{"formula": "Zr3Zn3C", "sg": "Fd-3m, #227", "xc": "r2SCAN", "vibrational free energy at 50 K [meV/atom]": 38, "vibrational free energy at 100 K [meV/atom]": 36, "vibrational free energy at 200 K [meV/atom]": 19, "vibrational free energy at 298 K [meV/atom]": -7, "vibrational free energy at 600 K [meV/atom]": -129, "vibrational free energy at 1000 K [meV/atom]": -349}